DFT results

| Crystal | Space group | Case | Method | Remark | Result | experimental value |
|---|---|---|---|---|---|---|
| (001) HfTi4N4 surface | I4/m | slab thickness = 4.2 Å | r2SCAN meta-GGA | - | mean distance to the nearest neighbour 2.079 Å; distance between the film's outermost nuclei 2.353 Å; shortest distance between two atoms 2.062 Å | - |
| MnCo5Zn2 | I4/mmm | (100) surface, 10.0 Å film | SevenNet-l3i5 (machine-learned potential) | - | surface energy 1.4 J/m² | - |
| Ga6N2PAs3 | P1 | C-for-N substitution (site 2 of 2), on 1 of 4 sublattice sites | DFT (PBEsol) | - | substitution energy 1.6 eV | - |
| La2Hf2O5Se2 | I4/mmm | (101) surface, 8.0 Å film | r2SCAN meta-GGA | - | surface energy 1.0 J/m² | - |
| (11-20) Mg8Ag6Sn surface | R-3 | slab thickness = 8.0 Å | DFT (PBEsol) | - | surface energy 0.9 J/m² | - |
| Nb2V4MoMn | Cmmm | - | AM05 | doubtful: it includes the strain energy of another functional's geometry | energy of mixing from Nb6MoMn and V6MoMn in the Cmmm structure 45.30 meV/atom | - |
| HgZn2S3 | P21 | Li-for-Hg substitution, on 1 of 4 sublattice sites | r²SCAN+D4 | - | calculated widest gap near the Fermi level 1.744 eV; calculated gap between filled and empty levels 0.000 eV | - |
| SiGe | P-1 | neutral Ge vacancy defect (next to 2 Ge and 2 Si), periodic cell with 32 atoms | DFT (PBEsol) | - | mean outward shift of the defect site's first shell of neighbours -0.357 Å; largest shift of a host atom 0.420 Å | - |
| TaTiNb5V5 | P2/m | - | PET-OMAD-S (machine-learned potential) | - | bulk modulus 150 GPa | - |
| Al3PAsSb | C2221 | Sn-for-Al substitution (next to 2 P and 2 Sb), on 1 of 12 sublattice sites | r2SCAN meta-GGA | - | lattice constant a 5.815 Å; lattice constant b 17.34 Å; lattice constant c 5.829 Å; mean distance from the doped site to its 4 nearest neighbours 2.717 Å; change in volume per atom 2.025 % | - |
| (10-11) Mg2Rh3Ge2 surface | R-3m | slab thickness = 3.6 Å | r2SCAN meta-GGA | - | mean distance to the nearest neighbour 2.458 Å; distance between the film's outermost nuclei 2.676 Å; shortest distance between two atoms 2.419 Å | - |
| cubic ZnSe | - | Si-for-Se substitution, on 1 of 16 sublattice sites | r2SCAN meta-GGA | - | calculated widest gap near the Fermi level 1.170 eV; calculated gap between filled and empty levels 0.000 eV | undoped ZnSe (sphalerite, F-43m): band gap = 2.58 eV (at Γ) |
| Ta4Mo3Ir | Pmmm | neutral Ta vacancy defect (next to 8 Mo), periodic cell with 32 atoms | SG4 | - | density of states within about 0.4 eV of the Fermi level 0.678 states/eV per atom | - |
| wurtzite ZnO | P63mc | Au-for-Zn substitution, on 1 of 18 sublattice sites | EV93 | - | calculated widest gap near the Fermi level 0.788 eV; calculated gap between filled and empty levels 0.156 eV | undoped ZnO (wurtzite, P63mc): band gap = 3.37 eV (bulk) |
| (001) CrPd2Au6 surface | C2/m | slab thickness = 18.2 Å | DFT (PBEsol) | not the ground state | work function 5.2 eV | - |
| CaCu3S3 | R-3 | - | TASK | - | density of states within about 0.4 eV of the Fermi level 0.632 states/eV per atom | - |
| Ta2NbAl9 | I4/mmm | - | HSE06 hybrid DFT | - | density of states within about 0.4 eV of the Fermi level 0.122 states/eV per atom | - |
| PbO2 | Pnma | - | HSE12s | - | density of states within about 0.4 eV of the Fermi level 0.023 states/eV per atom | - |
| Ga2SeS | Imm2 | 2D form, 1-layer slab | r²SCAN+D3(BJ) | - | ionization potential 6.2 eV | - |
| Ti3FeIr2 | P4/mmm | (101) surface, 5.6 Å film | TASK | - | work function 3.1 eV | - |
| Au4Hf2ZrSn4 | Fmm2 | In-for-Sn substitution (site 1 of 2), on 1 of 12 sublattice sites | r2SCAN meta-GGA | - | calculated widest gap near the Fermi level 0.362 eV; calculated gap between filled and empty levels 0.000 eV | - |
| Co7Al11Ge | P-1 | pair in the far arrangement | r2SCAN meta-GGA | - | density of states within about 0.4 eV of the Fermi level 0.446 states/eV per atom; interaction energy of the pair (negative for attraction) 0.049 eV | - |
| LiSnBr3 | R3c | Ge substituting for Sn, 1 in 8 | HSE06 hybrid DFT | - | calculated widest gap near the Fermi level 3.827 eV; calculated gap between filled and empty levels 3.827 eV | - |
| (001) V surface | Fd-3m | slab thickness = 4.6 Å | DFT (PBEsol) | - | density of states within about 0.2 eV of the Fermi level 1.516 states/eV per atom | - |
| In2BiSb | P-4m2 | - | r2SCAN meta-GGA | - | energy of mixing from InSb and InBi in the F-43m structure 4.887 meV/atom | - |
| HgZnTe2 | C222 | neutral Te on the Zn site (site 2 of 2), vs. pure elements, 24 atoms/cell | DFT-LDA | doubtful: it includes the strain energy of another functional's geometry | defect formation energy 1.9 eV | - |
| (010) ScBi3S6 surface | P21/m | slab thickness = 7.7 Å | HSE06 hybrid DFT | - | calculated smallest direct gap 2.039 eV | - |
| LaRuGe | P4/nmm | neutral Ru vacancy defect, vs. pure elements, 24 atoms/cell | PET-MAD-S 1.6 (machine-learned potential) | - | defect formation energy 1.1 eV | - |
| LaScV2O8 | I-4m2 | - | r2SCAN meta-GGA | - | bulk modulus 130 GPa | - |
| (110) MnCoO4 surface | Imma | slab thickness = 4.0 Å | HISS | - | largest spin moment on one atom 2.732 μB | - |
| ZrRhNiIn | F-43m | - | DFT (PBEsol) | - | density of states within about 0.4 eV of the Fermi level 0.784 states/eV per atom | - |
| hcp Cd | - | neutral interstitial C, periodic cell with 36 atoms | DFT (PBEsol) | doubtful: it relaxed to a cell whose proportions differ from the given one's by over 8% | density of states within about 0.4 eV of the Fermi level 0.359 states/eV per atom | - |